Q: What does r2SCAN+rVV10 give for a tetragonal P4mm BaTiO$_3$(001) slab between two Ir-terminated IrAl(001) contacts held at the same potential (16 cation planes thick, ending in TiO2 below and BaO above, CsCl-type IrAl strained to fit the film, abrupt single-domain model, polarized toward the top interface, at the interface that the polarization points toward) (remark: not checked against measurements; the electrode is strained by up to 6.2%)?
A: The areal density of contacts from the film's Ba to the electrode's Ir is 31.8 per nm², the shortest length of contacts from the film's Ba to the electrode's Ir is 3.19 Å and the mean length of contacts from the film's Ba to the electrode's Ir is 4.01 Å.